Computed values

Within HSE06, the (11-20) surface of LaZrNi2Ge2 (space group P-3m1) (8.3 Å film) is found to have a calculated band-gap energy of 0.00 eV.
tetragonal Pd₆FeMg (space group P4/mmm) was studied in PBEsol, where its calculated band-gap energy equals 0.00 eV.